Calculated properties

Crystal & Space group & Case & Method & Change in volume [%] \\
\hline
AlTiSm2O6 & #123 & under 1.5 GPa pressure & GGA-PBE & -0.811 \\